When SnCu4 (I4/m) (+1.6% biaxial strain in the (001) plane, other dimensions held) is calculated with mBEEF, the calculated electronic band gap is 0.00 eV.
When TiCu2BaS3Se (P1) is calculated with r2SCAN (remark: without LO-TO splitting), the top zone-centre optical mode is 430 1/cm.
When PdCuSc2 (Fm-3m) is calculated with HSE06, the calculated electronic band gap is 0.00 eV.
When Cu2AgSiS4 (I-42m) is calculated with LDA, the volume is 17.7 Å³/atom.
When YScO3 (R-3) is calculated with PBEsol, the volume is 12.8 Å³/atom.
When AlInSSe2 (Cc) is calculated with BEEF-vdW, the polycrystalline P-wave velocity is 3.291 km s⁻¹, the polycrystalline shear wave velocity is 1.969 km s⁻¹ and the elastic-constant Debye temperature T_D is 213.2 K.
We ran r2SCAN on KLaTi2O6 (C2/m) (-1% uniaxial strain along [010]) and found that its unit-cell parameter a is 11.42 Å, its unit-cell parameter b is 5.358 Å, its unit-cell parameter c is 5.916 Å, its ρ_calc is 3.652 g/cm^3, its mean nearest-neighbor separation is 1.981 Å and its shortest Ti nearest-neighbour distance is 1.746 Å.
When Sn2Ru2LaCa (P4mm) is calculated with MACE-MPA-0 (machine-learned potential), the incompressibility is 59 GPa.
We ran AM05 on ScY2Li3S3Te3 (P31m) (remark: doubtful: it includes the strain energy of another functional's geometry) and found that its heat of formation is -1.47 eV per atom.
When Na3Ag2AuF6 (C2/m) is calculated with r²SCAN+D3(BJ)-ATM, the heat of formation is -2.01 eV per atom.
We ran r2SCAN on Ru2LaSi2N (I4/mmm) and found that its unit-cell parameter a is 4.100 Å, its unit-cell parameter c is 11.44 Å, its ρ_calc is 7.102 g/cm^3, its mean nearest-neighbor separation is 2.130 Å and its avg. NN distance (Si) is 1.736 Å.
We ran r2SCAN on YSbS3 (P21/m) (remark: doubtful) and found that its mean clamped-ion dielectric constant is 8.978 and its long-wavelength index of refraction (isotropic average) is 2.996.
We ran r²SCAN+D3(BJ) on ZrTi2S4Se2 (P3m1) (-0.5% biaxial strain in the (0001) plane) and found that its ε_zz (z normal to the (0001) plane) is 0.240 %.
We ran rMS-RPBEl on PtIrGeSi (Pmc21) (remark: doubtful: it includes the strain energy of another functional's geometry) and found that its heat of formation is -0.60 eV per atom.
We ran HSE06 on MnCo2Zn4 (R-3m) and found that its near-Fermi-level density of states (DOS, window half-width ≈ 0.2 eV) is 0.232 states/eV per atom, its spin polarisation near the Fermi level is -8.92 % and its maximum local spin moment is 4.147 μB.
When Si2CN4 (Aea2) (+2.4% uniaxial strain along [100]) is calculated with PET-MAD-S 1.6 (machine-learned potential), the lowest q = 0 optical phonon frequency ν_opt (minus sign if imaginary) is 107.1 1/cm.
We ran AK13 on AlKSbH (R3m) (remark: doubtful) and found that its effective mass of electrons is 0.21 m₀.
When BaCaAg2As2 (P-3m1) (+2% biaxial strain in the (11-20) plane, other dimensions held) is calculated with r2SCAN, the energy relative to the unstrained structure is 7.462 meV/atom and the mean in-plane normal stress in the tension-positive convention is 2.280 GPa.
We ran v2-sregTM on rhombohedral BiBaO3 (remark: doubtful: the cell's symmetry or starting geometry may have kept it from a lower structure) and found that its calculated direct gap E_g,dir is 1.233 eV.
We ran r2SCAN on In2K3Br5 (I4/mmm) and found that its volume is 36.2 Å³/atom.
When RbCsMgBrCl3 (I4mm) (+1% biaxial strain in the (001) plane) is calculated with HSE06+BSE, the E_B of the lowest-lying direct exciton is 0.923 eV, the energy of the first bright exciton is 4.900 eV and the n at 589 nm including e–h interaction is 1.810.
We ran HSE06 on ordered ZnS0.8Se0.2 (Imm2) and found that its calculated electronic band gap is 2.99 eV.
We ran r2SCAN on Ga6HfSc (P4/mmm) and found that its unit-cell parameter a is 4.068 Å, its unit-cell parameter c is 8.122 Å, its ρ_calc is 7.929 g/cm^3 and its mean nearest-neighbor separation is 2.868 Å.
We ran HSE06 on Na4AgF4Br (Cm) and found that its effective mass of electrons is 0.52 m₀.